Simulation summary

[PBEsol+DMFT] Hf5Mo (space group Cmmm, No. 65), lattice fixed to that of Ta5Mo: largest lasting moment of a d shell in the paramagnet = 0.110 μB, largest instantaneous moment of a d shell = 1.700 μB, mass enhancement of the quasiparticles = 1.021
[r2SCAN meta-GGA] anhydrous copper nitroprusside (FeCuC5N6O): largest spin moment on one atom = 0.732 μB